Relaxed structures from a DFT study of interstitial H near the interface of SiO2 on Ge(001)

They can include metastable forms and reference structures, such as a clean host or a free molecule. Learned potentials proposed many of the starting structures, and made any amorphous part.

A periodic cell (Ge96H5O71Si30, charge -1), relaxed in r2SCAN:
202
Lattice="11.3532 0 0 0 11.3532 0 -0.0758 -0.4005 28.642" pbc="T T T"
O 11.009 0.136 0.033
O 7.915 8.373 0.062
O 0.123 5.709 0.41
O 5.73 11.21 0.428
Ge 10.116 9.959 0.59
Ge 7.014 7.056 0.799
Ge 10.364 4.414 0.876
Ge 6.849 1.064 1.094
Ge 2.117 1.865 1.137
Ge 3.814 3.658 1.12
Ge 4.602 10.037 1.11
Ge 1.285 6.804 1.188
Ge 8.55 5.588 2.116
Ge 8.645 11.16 2.223
Ge 0.131 2.744 2.292
Ge 0.023 8.571 2.298
Ge 5.625 2.685 2.431
Ge 5.714 8.343 2.424
Ge 2.953 11.303 2.416
Ge 2.847 5.454 2.451
Ge 9.974 1.308 3.65
Ge 7.153 4.178 3.642
Ge 9.964 7.031 3.64
Ge 7.21 9.809 3.738
Ge 4.268 6.935 3.79
Ge 1.496 9.838 3.76
Ge 4.327 1.274 3.929
Ge 1.408 4.122 3.882
Ge 8.572 2.751 5.081
Ge 5.747 5.546 5.148
Ge 0.039 11.264 5.126
Ge 11.317 5.601 5.155
Ge 2.88 8.405 5.183
Ge 8.578 8.377 5.153
Ge 5.771 11.18 5.219
Ge 2.855 2.702 5.258
Ge 1.42 1.288 6.617
Ge 7.17 1.32 6.557
Ge 4.31 4.144 6.592
Ge 9.935 4.163 6.569
Ge 1.42 6.994 6.578
Ge 7.139 6.977 6.571
Ge 4.303 9.791 6.612
Ge 9.986 9.82 6.557
Ge 0.007 2.744 7.979
Ge 5.717 2.707 7.993
Ge 2.857 5.564 7.98
Ge 8.526 5.56 8.004
Ge 0.019 8.409 8.013
Ge 5.715 8.37 7.994
Ge 2.851 11.215 7.999
Ge 8.56 11.235 7.973
Ge 4.272 1.284 9.406
Ge 9.956 1.319 9.38
Ge 1.437 4.14 9.41
Ge 7.115 4.138 9.418
Ge 4.275 6.975 9.4
Ge 9.937 6.981 9.431
Ge 1.429 9.828 9.434
Ge 7.112 9.811 9.388
Ge 5.678 -0.151 10.814
Ge -0.005 -0.073 10.814
Ge 2.84 2.692 10.827
Ge 8.53 2.694 10.805
Ge 5.672 5.545 10.816
Ge 0.015 5.553 10.833
Ge 2.866 8.402 10.806
Ge 8.501 8.412 10.836
Ge 7.109 1.261 12.207
Ge 4.27 4.108 12.223
Ge 9.95 4.087 12.228
Ge 1.445 7.008 12.209
Ge 7.056 6.984 12.244
Ge 9.89 9.9 12.211
Ge 1.404 1.297 12.284
Ge 4.248 9.809 12.265
Ge 0.007 8.518 13.524
Ge 5.703 2.655 13.606
Ge 2.851 5.542 13.597
Ge 8.492 5.51 13.571
Ge 2.791 -0.16 13.699
Ge 8.463 -0.109 13.724
Ge -0.026 2.689 13.734
Ge 5.62 8.377 13.709
Ge 9.965 7.002 14.795
Ge 4.226 1.296 15.037
Ge 7.116 4.066 15.011
Ge 1.378 4.223 15.06
Ge 4.169 6.963 15.12
Ge 7.026 9.782 15.143
Ge 9.875 1.29 15.205
Ge 1.383 9.777 15.161
Ge 0.398 6.178 16.192
Ge 3.071 3.02 16.307
Ge 5.509 5.305 16.327
Ge 8.743 8.454 16.276
Ge 2.254 7.843 16.375
Ge 5.563 -0.12 16.489
Ge 8.793 3.067 16.487
Ge 11.036 10.932 16.556
H 9.872 4.129 16.686
O 4.223 4.23 16.924
O 9.991 9.544 16.852
O 6.653 0.957 17.375
O 6.529 5.691 17.742
O 10.82 6.051 17.718
O 2.4 2.323 17.813
O 8.341 7.652 17.792
H 2.53 8.137 17.844
O 4.585 10.415 17.75
O 5.784 8.119 18.061
O 8.315 2.725 18.176
O 11.216 -0.001 18.284
Si 6.984 7.085 18.434
Si 6.979 1.931 18.624
O 1.207 4.505 18.695
O 5.764 2.939 18.933
Si 5.131 9.36 18.858
Si 2.122 3.247 19.105
Si 0.045 5.535 19.132
O 8.815 10.626 19.341
Si 10.425 10.705 19.55
O 3.463 3.879 19.71
O 3.938 8.767 19.754
O 10.852 9.174 19.847
O 6.266 10.007 19.792
O 0.644 6.801 19.939
O 7.151 1.117 20.003
O 10.282 4.771 19.999
O 7.256 6.991 20.047
Si 4.999 3.728 20.096
Si 7.508 10.919 20.242
O 1.446 2.409 20.312
O 5.525 5.222 20.299
Si 0.344 8.168 20.749
O 10.76 0.263 20.848
Si 6.804 5.803 21.07
O 1.732 8.904 21.123
O 9.471 2.532 21.213
Si 9.477 4.15 21.25
O 7.965 4.686 21.172
Si 3.267 8.421 21.176
O 3.254 6.809 21.434
O 5.117 3.035 21.557
O 1.566 4.553 21.819
O 7.765 10.658 21.807
Si 10.366 1.383 21.939
Si 1.521 2.902 21.862
O 10.979 7.763 22.146
O 4.04 9.299 22.28
Si 2.563 5.714 22.429
O 0.299 2.134 22.577
O 10.224 4.588 22.624
O 6.347 6.207 22.572
O 2.84 2.441 22.656
Si 4.193 3.306 22.864
O 9.575 0.645 23.148
O 3.773 4.861 23.098
Si 8.069 0.06 23.21
O 7.089 1.328 23.426
O 1.68 6.603 23.454
O 4.754 0.214 23.587
Si 0.27 7.411 23.599
Si 4.188 10.059 23.699
O 5.006 2.777 24.135
Si 9.839 5.094 24.109
O 8.25 5.274 24.058
Si 7 6.272 24.065
O 7.483 7.798 24.201
Si 5.708 1.328 24.264
O 10.586 6.489 24.407
O 0.51 8.781 24.401
O 2.743 10.171 24.39
O 7.769 10.357 24.398
O 5.285 9.226 24.524
Si 6.85 9.108 24.899
O 10.185 4.071 25.314
Si 1.613 9.507 25.323
O 6.135 5.806 25.37
O 6.008 1.107 25.844
O 8.274 2.464 26.108
O 0.874 10.622 26.241
O 2.354 8.408 26.253
O 6.883 8.915 26.481
Si 9.214 3.708 26.567
H 9.325 8.466 26.608
Si 6.834 2.135 26.797
O 6.026 3.559 26.843
Si 6.587 5.085 26.777
O 8.221 4.984 26.878
Si 8.207 8.955 27.449
H 8.256 10.41 27.762
Si 0.947 10.913 27.845
O 10.01 3.319 27.907
Si 2.563 8.382 27.856
O 1.85 0.884 28.088
O 6.059 5.891 28.081
O 7.134 1.58 28.262
H 4.069 3.628 28.325
O 4.07 8.771 28.267
O 2.128 6.942 28.408
O 1.617 9.557 28.49

A periodic cell (Ge96H5O71Si30, charge +1), relaxed in r2SCAN:
202
Lattice="11.3532 0 0 0 11.3532 0 -0.0758 -0.4005 28.642" pbc="T T T"
O 11.35 5.649 0.29
O 5.66 11.275 0.349
Ge 9.822 10.087 0.639
Ge 6.936 6.883 0.803
Ge 10.266 4.388 0.908
Ge 3.616 3.703 1.013
Ge 4.503 10.076 1.01
Ge 1.985 1.851 1.088
Ge 1.121 6.773 1.106
Ge 6.698 1.073 1.177
Ge 11.178 8.565 2.145
Ge 8.438 5.501 2.173
Ge 0.057 2.748 2.308
Ge 5.456 2.792 2.342
Ge 5.645 8.363 2.291
Ge 8.486 11.233 2.328
Ge 2.696 5.473 2.416
Ge 2.857 11.308 2.354
Ge 9.83 7.037 3.601
Ge 1.341 9.839 3.633
Ge 9.912 1.344 3.686
Ge 7.041 4.135 3.667
Ge 4.185 6.953 3.691
Ge 7.075 9.765 3.742
Ge 4.236 1.281 3.858
Ge 1.327 4.127 3.887
Ge 8.455 2.727 5.107
Ge 5.633 5.559 5.11
Ge 11.229 5.626 5.124
Ge 2.749 8.399 5.076
Ge 11.313 11.245 5.105
Ge 2.787 2.703 5.235
Ge 8.482 8.366 5.151
Ge 5.668 11.197 5.185
Ge 9.84 4.179 6.538
Ge 1.343 7 6.546
Ge 4.173 9.79 6.537
Ge 9.901 9.815 6.541
Ge 1.346 1.282 6.586
Ge 7.076 1.295 6.567
Ge 4.229 4.149 6.575
Ge 7.033 6.967 6.553
Ge 11.28 2.749 7.941
Ge 5.601 8.379 7.947
Ge 5.639 2.714 7.983
Ge 2.778 5.568 7.957
Ge 8.437 5.562 7.989
Ge 11.3 8.41 7.991
Ge 2.77 11.213 7.976
Ge 8.482 11.223 7.969
Ge 4.2 1.28 9.384
Ge 9.887 1.32 9.36
Ge 1.364 4.136 9.382
Ge 7.045 4.136 9.413
Ge 4.2 6.974 9.384
Ge 9.868 6.977 9.407
Ge 1.358 9.824 9.421
Ge 7.022 9.8 9.36
Ge 5.614 -0.148 10.796
Ge 11.286 -0.069 10.8
Ge 2.778 2.695 10.804
Ge 8.472 2.697 10.796
Ge 11.306 5.55 10.81
Ge 5.609 5.551 10.808
Ge 2.8 8.4 10.796
Ge 8.426 8.406 10.807
Ge 7.051 1.261 12.194
Ge 4.213 4.103 12.214
Ge 9.903 4.087 12.217
Ge 1.388 6.994 12.197
Ge 7.006 6.984 12.24
Ge 9.826 9.889 12.187
Ge 1.357 1.299 12.266
Ge 4.199 9.804 12.25
Ge 11.299 8.499 13.505
Ge 5.654 2.654 13.607
Ge 2.806 5.54 13.597
Ge 8.454 5.514 13.563
Ge 2.754 -0.158 13.677
Ge 8.41 -0.11 13.705
Ge 11.298 2.697 13.72
Ge 5.578 8.385 13.709
Ge 9.922 6.995 14.813
Ge 4.187 1.279 15.042
Ge 7.085 4.07 15.001
Ge 1.345 4.224 15.075
Ge 4.142 6.957 15.119
Ge 1.348 9.763 15.112
Ge 9.848 1.278 15.165
Ge 6.982 9.799 15.15
Ge 0.373 6.186 16.213
Ge 3.054 3.015 16.309
Ge 5.499 5.309 16.344
Ge 8.701 8.467 16.277
Ge 8.795 3.069 16.439
Ge 2.232 7.858 16.365
Ge 5.532 -0.108 16.534
Ge 11.021 10.918 16.504
H 9.875 4.136 16.599
O 9.981 9.533 16.835
O 4.234 4.202 16.907
O 6.624 0.997 17.381
O 2.457 2.331 17.843
O 6.487 5.679 17.787
O 10.847 6.04 17.764
O 8.271 7.675 17.787
H 2.521 8.196 17.824
O 4.586 10.425 17.818
O 8.37 2.72 18.133
O 5.691 8.074 18.133
O 11.3 0.005 18.208
Si 6.94 7.083 18.465
Si 7.04 1.945 18.627
O 1.251 4.49 18.742
Si 5.163 9.38 18.922
O 5.874 2.985 19.003
Si 2.219 3.266 19.135
Si 0.141 5.577 19.17
O 8.952 10.597 19.314
Si 10.556 10.741 19.515
O 3.561 3.944 19.697
O 6.411 9.999 19.714
O 0.825 6.865 19.878
O 11.069 9.25 19.868
O 7.282 1.105 19.981
O 4.056 8.896 19.979
O 10.393 4.909 20.131
O 7.27 7.018 20.073
Si 5.074 3.746 20.155
Si 7.638 10.902 20.192
O 1.609 2.397 20.356
O 5.606 5.216 20.479
O 10.847 0.365 20.772
Si 0.497 8.184 20.756
O 9.553 2.624 21.227
Si 6.888 5.877 21.167
Si 9.578 4.238 21.342
O 8.073 4.795 21.31
O 1.855 8.876 21.309
Si 3.393 8.389 21.352
O 3.368 6.764 21.473
O 5.127 2.979 21.586
O 7.876 10.617 21.761
Si 10.445 1.441 21.896
Si 1.618 2.894 21.901
O 1.67 4.542 21.851
O 11.049 7.677 22.082
Si 2.662 5.691 22.473
O 0.366 2.158 22.585
O 4.172 9.056 22.61
O 6.487 6.376 22.673
O 2.889 2.428 22.772
O 10.306 4.597 22.756
Si 4.252 3.281 22.915
Si 8.186 0.038 23.14
O 9.666 0.664 23.089
O 3.866 4.84 23.169
O 7.17 1.281 23.372
O 4.839 0.13 23.54
O 1.757 6.587 23.479
Si 0.358 7.421 23.542
Si 4.328 9.995 23.913
Si 5.783 1.256 24.182
O 5.102 2.715 24.157
Si 9.921 5.175 24.205
O 8.327 5.338 24.193
Si 7.046 6.299 24.198
O 0.609 8.865 24.212
O 10.671 6.579 24.445
O 7.955 10.348 24.353
O 7.503 7.781 24.618
O 2.894 10.195 24.612
O 5.472 9.398 24.908
Si 7.07 9.243 25.13
Si 1.602 9.516 25.288
O 6.105 5.681 25.4
O 10.26 4.198 25.471
O 6.104 0.993 25.779
O 8.322 2.482 25.999
O 2.16 8.331 26.244
O 0.768 10.593 26.18
Si 6.897 2.082 26.636
Si 9.205 3.733 26.594
H 9.646 7.986 26.605
O 7.485 9.334 26.708
Si 6.517 4.986 26.818
O 6.03 3.413 26.911
O 8.148 4.925 26.956
Si 8.631 8.522 27.536
Si 2.419 8.385 27.829
Si 0.768 10.871 27.778
O 9.79 3.159 27.997
O 1.623 0.861 28.06
O 7.405 1.394 28.122
O 5.907 5.73 28.122
H 8.361 1.587 28.222
H 3.881 3.655 28.217
O 3.924 8.877 28.153
O 2.096 6.939 28.439
O 10.683 -0.315 28.511
O 8.037 7.374 28.482
O 1.42 9.526 28.467

A periodic cell (Ge96H5O71Si30, charge +1), relaxed in r2SCAN:
202
Lattice="11.3532 0 0 0 11.3532 0 -0.0758 -0.4005 28.642" pbc="T T T"
O 11.296 5.701 0.35
O 5.619 11.222 0.36
Ge 9.72 10.007 0.727
Ge 6.92 6.852 0.808
Ge 10.254 4.373 0.894
Ge 6.679 1.117 1.033
Ge 3.632 3.718 1.03
Ge 4.47 10.067 1.046
Ge 1.986 1.879 1.118
Ge 1.091 6.793 1.147
Ge 8.414 5.462 2.168
Ge 11.17 8.57 2.22
Ge 5.452 2.749 2.338
Ge 0.042 2.761 2.329
Ge 5.621 8.339 2.293
Ge 8.4 11.301 2.318
Ge 2.689 5.482 2.421
Ge 2.836 11.314 2.374
Ge 9.783 7.014 3.614
Ge 9.892 1.339 3.69
Ge 7.007 4.115 3.668
Ge 4.171 6.951 3.711
Ge 7.058 9.761 3.729
Ge 1.327 9.867 3.676
Ge 4.217 1.294 3.871
Ge 1.321 4.136 3.898
Ge 8.435 2.726 5.109
Ge 5.618 5.548 5.12
Ge 11.213 5.627 5.133
Ge 2.736 8.4 5.092
Ge 11.283 11.256 5.133
Ge 2.771 2.704 5.25
Ge 8.45 8.366 5.154
Ge 5.648 11.193 5.181
Ge 9.822 4.175 6.543
Ge 4.162 9.792 6.546
Ge 9.877 9.807 6.55
Ge 1.327 1.291 6.602
Ge 7.059 1.289 6.568
Ge 4.214 4.147 6.588
Ge 1.327 7 6.556
Ge 7.012 6.963 6.56
Ge 5.627 2.709 7.988
Ge 11.263 2.753 7.954
Ge 2.764 5.567 7.966
Ge 8.423 5.561 7.992
Ge 5.586 8.378 7.955
Ge 11.284 8.409 7.999
Ge 2.756 11.215 7.983
Ge 8.464 11.22 7.975
Ge 4.189 1.278 9.391
Ge 9.872 1.316 9.364
Ge 1.351 4.137 9.391
Ge 7.035 4.131 9.416
Ge 4.187 6.973 9.39
Ge 9.856 6.973 9.413
Ge 1.346 9.823 9.425
Ge 7.009 9.798 9.368
Ge 5.603 -0.15 10.803
Ge 11.277 -0.07 10.804
Ge 2.769 2.694 10.808
Ge 8.461 2.694 10.8
Ge 5.6 5.549 10.81
Ge 11.295 5.55 10.818
Ge 2.79 8.4 10.8
Ge 8.416 8.405 10.811
Ge 7.044 1.257 12.199
Ge 4.207 4.101 12.215
Ge 9.894 4.082 12.221
Ge 1.381 6.992 12.201
Ge 6.999 6.981 12.242
Ge 9.819 9.886 12.189
Ge 1.351 1.296 12.27
Ge 4.189 9.801 12.255
Ge 11.296 8.499 13.506
Ge 5.649 2.655 13.608
Ge 2.801 5.536 13.598
Ge 8.447 5.511 13.565
Ge 2.749 -0.159 13.682
Ge 8.405 -0.115 13.708
Ge 11.292 2.694 13.722
Ge 5.572 8.381 13.71
Ge 9.924 6.989 14.809
Ge 4.19 1.277 15.042
Ge 7.08 4.069 15.004
Ge 1.344 4.216 15.075
Ge 4.138 6.954 15.118
Ge 1.343 9.762 15.116
Ge 9.844 1.274 15.167
Ge 6.981 9.789 15.151
Ge 0.376 6.181 16.208
Ge 3.054 3.007 16.309
Ge 5.493 5.307 16.346
Ge 8.703 8.455 16.274
Ge 8.795 3.069 16.436
Ge 2.229 7.855 16.363
Ge 5.543 -0.107 16.53
Ge 11.014 10.914 16.508
H 9.875 4.139 16.587
O 9.972 9.53 16.835
O 4.228 4.2 16.906
O 6.648 0.988 17.373
O 2.467 2.317 17.843
O 6.474 5.678 17.792
O 10.858 6.031 17.762
O 8.292 7.64 17.777
H 2.52 8.192 17.822
O 4.598 10.432 17.817
O 8.379 2.722 18.132
O 5.729 8.096 18.111
O 11.29 -0.005 18.212
Si 6.952 7.078 18.46
Si 7.054 1.936 18.624
O 1.276 4.486 18.727
Si 5.174 9.381 18.915
O 5.881 2.967 18.996
Si 2.233 3.258 19.133
Si 0.162 5.566 19.162
O 8.955 10.563 19.337
Si 10.559 10.723 19.523
O 3.575 3.928 19.7
O 6.398 10.003 19.742
O 0.848 6.854 19.869
O 4.047 8.864 19.935
O 11.09 9.236 19.871
O 7.304 1.097 19.976
O 10.419 4.888 20.119
O 7.273 7.015 20.068
Si 5.09 3.729 20.156
Si 7.641 10.893 20.208
O 1.613 2.396 20.353
O 5.626 5.199 20.474
O 10.859 0.349 20.774
Si 0.517 8.166 20.754
O 9.568 2.61 21.224
Si 6.905 5.865 21.161
Si 9.599 4.224 21.331
O 8.097 4.79 21.291
Si 3.417 8.375 21.33
O 1.875 8.856 21.317
O 3.395 6.752 21.47
O 5.149 2.963 21.586
O 7.878 10.622 21.779
Si 10.464 1.431 21.897
Si 1.635 2.888 21.9
O 1.688 4.537 21.852
O 11.066 7.646 22.073
Si 2.688 5.681 22.471
O 4.235 9.066 22.549
O 0.385 2.148 22.584
O 10.333 4.584 22.739
O 6.508 6.359 22.668
O 2.907 2.418 22.765
Si 4.275 3.264 22.917
O 9.694 0.651 23.094
Si 8.205 0.044 23.156
O 3.888 4.826 23.165
O 7.206 1.291 23.396
O 4.891 0.131 23.546
O 1.787 6.587 23.477
Si 0.372 7.392 23.535
Si 4.385 9.987 23.866
Si 5.823 1.263 24.221
O 5.118 2.71 24.164
Si 9.944 5.135 24.198
O 8.355 5.315 24.175
Si 7.079 6.278 24.189
O 0.6 8.853 24.192
O 10.703 6.539 24.448
O 7.991 10.34 24.364
O 2.932 10.149 24.541
O 7.552 7.763 24.594
O 5.504 9.361 24.871
Si 7.1 9.219 25.107
Si 1.628 9.52 25.219
O 10.266 4.134 25.442
O 6.154 5.666 25.4
O 6.126 0.979 25.798
O 8.344 2.413 26.062
O 0.842 10.681 26.071
O 2.123 8.366 26.239
Si 9.236 3.664 26.597
H 9.663 7.934 26.637
O 7.493 9.281 26.697
Si 6.924 2.009 26.757
Si 6.562 4.937 26.807
O 6.059 3.39 26.903
O 8.197 4.878 26.975
Si 8.628 8.484 27.536
Si 0.829 10.949 27.653
Si 2.33 8.421 27.829
O 9.96 3.155 27.961
O 1.599 0.934 28.054
O 5.946 5.735 28.087
H 10.138 0.585 28.161
O 7.311 1.368 28.185
H 3.874 3.651 28.223
O 3.814 8.919 28.188
O 10.623 -0.245 28.302
O 1.982 6.988 28.433
O 1.289 9.586 28.408
O 8.058 7.41 28.579

A periodic cell (Ge96H5O71Si30, charge +1), relaxed in r2SCAN:
202
Lattice="11.3532 0 0 0 11.3532 0 -0.0758 -0.4005 28.642" pbc="T T T"
O 11.339 5.656 0.333
O 5.654 11.257 0.37
Ge 9.834 10.106 0.656
Ge 6.962 6.882 0.818
Ge 10.271 4.365 0.917
Ge 6.702 1.121 1.123
Ge 2.008 1.838 1.113
Ge 3.646 3.684 1.067
Ge 1.132 6.775 1.118
Ge 4.53 10.065 1.06
Ge 8.429 5.464 2.186
Ge 11.182 8.565 2.156
Ge 0.068 2.73 2.317
Ge 5.682 8.363 2.327
Ge 8.469 11.276 2.302
Ge 5.456 2.739 2.408
Ge 2.711 5.475 2.428
Ge 2.865 11.292 2.384
Ge 9.827 7.025 3.6
Ge 9.91 1.337 3.691
Ge 7.029 4.116 3.695
Ge 4.203 6.95 3.707
Ge 1.339 9.833 3.653
Ge 7.112 9.788 3.748
Ge 4.219 1.269 3.908
Ge 1.331 4.127 3.892
Ge 8.464 2.723 5.122
Ge 5.638 5.555 5.132
Ge 11.23 5.624 5.129
Ge 2.758 8.397 5.087
Ge 11.309 11.245 5.118
Ge 8.49 8.367 5.156
Ge 5.676 11.188 5.202
Ge 2.774 2.702 5.26
Ge 9.844 4.179 6.55
Ge 1.336 1.284 6.606
Ge 7.081 1.293 6.58
Ge 4.228 4.147 6.59
Ge 1.348 6.997 6.552
Ge 7.039 6.973 6.562
Ge 4.179 9.787 6.552
Ge 9.905 9.81 6.555
Ge 5.642 2.712 7.993
Ge 11.277 2.752 7.959
Ge 2.779 5.568 7.97
Ge 8.441 5.565 7.996
Ge 5.606 8.379 7.961
Ge 11.308 8.409 8
Ge 2.772 11.215 7.985
Ge 8.485 11.221 7.982
Ge 4.202 1.281 9.394
Ge 9.886 1.322 9.373
Ge 1.363 4.139 9.396
Ge 7.048 4.138 9.419
Ge 4.202 6.976 9.393
Ge 9.871 6.98 9.415
Ge 1.361 9.827 9.429
Ge 7.022 9.804 9.374
Ge 5.613 -0.144 10.811
Ge 11.289 -0.066 10.809
Ge 2.78 2.697 10.812
Ge 8.47 2.7 10.806
Ge 5.612 5.553 10.813
Ge 11.303 5.555 10.823
Ge 2.803 8.406 10.803
Ge 8.431 8.412 10.815
Ge 7.053 1.265 12.206
Ge 4.216 4.106 12.216
Ge 9.898 4.092 12.228
Ge 1.389 7.004 12.201
Ge 7.008 6.99 12.242
Ge 9.826 9.897 12.196
Ge 1.36 1.302 12.276
Ge 4.192 9.81 12.264
Ge 11.308 8.516 13.512
Ge 5.658 2.664 13.612
Ge 2.804 5.543 13.593
Ge 8.451 5.526 13.572
Ge 2.75 -0.15 13.7
Ge 8.408 -0.108 13.72
Ge 11.296 2.699 13.723
Ge 5.576 8.387 13.708
Ge 9.935 7.005 14.809
Ge 7.076 4.088 15.013
Ge 4.197 1.291 15.05
Ge 1.345 4.227 15.069
Ge 4.134 6.963 15.109
Ge 1.337 9.78 15.144
Ge 9.849 1.287 15.177
Ge 6.976 9.79 15.157
Ge 0.386 6.193 16.204
Ge 3.05 3.022 16.307
Ge 5.472 5.317 16.347
Ge 8.707 8.465 16.272
Ge 8.801 3.092 16.43
Ge 2.236 7.865 16.365
Ge 5.542 -0.099 16.54
Ge 10.997 10.932 16.547
H 9.879 4.163 16.588
O 4.209 4.217 16.936
O 9.93 9.568 16.883
O 6.674 0.981 17.378
O 2.441 2.325 17.835
O 6.431 5.712 17.802
O 10.875 6.058 17.767
O 8.299 7.621 17.764
H 2.531 8.178 17.83
O 4.596 10.478 17.857
O 8.384 2.749 18.132
O 5.758 8.165 18.121
O 11.229 0.014 18.266
Si 6.945 7.104 18.45
Si 7.063 1.953 18.609
O 1.321 4.537 18.73
Si 5.164 9.416 18.947
O 5.875 2.972 18.977
Si 2.208 3.255 19.127
Si 0.168 5.576 19.161
O 8.916 10.53 19.447
Si 10.525 10.714 19.573
O 3.559 3.834 19.775
O 6.343 10.05 19.834
O 0.818 6.849 19.925
O 4.036 8.854 19.946
O 11.08 9.235 19.905
O 7.309 1.139 19.979
O 10.417 4.848 20.081
O 7.257 7.031 20.061
Si 5.099 3.711 20.158
O 1.502 2.417 20.322
Si 7.596 10.939 20.266
O 5.598 5.2 20.454
O 10.826 0.324 20.845
Si 0.504 8.171 20.797
Si 6.881 5.871 21.132
O 9.542 2.604 21.251
Si 9.577 4.223 21.294
O 8.076 4.793 21.256
Si 3.408 8.371 21.344
O 1.87 8.859 21.344
O 3.38 6.747 21.479
O 5.229 2.969 21.606
Si 10.451 1.441 21.932
Si 1.608 2.892 21.869
O 1.664 4.536 21.857
O 7.777 10.751 21.864
O 11.064 7.672 22.132
Si 2.673 5.672 22.473
O 0.376 2.164 22.605
O 6.486 6.371 22.638
O 4.23 9.048 22.572
O 2.92 2.39 22.656
O 10.304 4.612 22.701
Si 4.268 3.248 22.88
O 3.876 4.802 23.146
Si 8.196 0.082 23.248
O 9.676 0.706 23.166
O 4.964 0.092 23.535
O 1.784 6.56 23.499
Si 0.386 7.391 23.584
O 7.269 1.378 23.663
Si 4.384 9.964 23.89
O 5.044 2.685 24.172
Si 9.909 5.153 24.155
O 8.317 5.325 24.15
Si 7.059 6.322 24.154
Si 5.762 1.259 24.285
O 0.645 8.824 24.27
O 7.978 10.37 24.437
O 10.7 6.517 24.47
O 7.57 7.797 24.537
O 2.938 10.188 24.557
O 5.502 9.348 24.903
H 8.225 2.182 25.084
Si 7.099 9.21 25.15
Si 1.674 9.507 25.298
O 10.185 4.076 25.365
O 6.118 5.754 25.375
O 5.994 1.002 25.887
O 8.244 2.409 26.046
O 2.276 8.344 26.247
O 0.851 10.594 26.182
Si 9.231 3.748 26.611
H 9.694 7.992 26.626
O 7.483 9.237 26.729
O 5.973 3.481 26.818
Si 6.498 5.031 26.788
Si 6.714 2.055 26.857
O 8.133 4.889 26.904
Si 8.671 8.494 27.573
Si 2.466 8.358 27.847
Si 0.821 10.855 27.788
O 9.883 3.204 27.946
O 1.665 0.849 28.079
O 5.933 5.773 28.102
O 3.968 8.803 28.227
O 7.202 1.55 28.265
H 3.923 3.626 28.27
O 2.065 6.91 28.403
O 10.729 -0.347 28.497
O 8.122 7.304 28.498
O 1.474 9.509 28.467
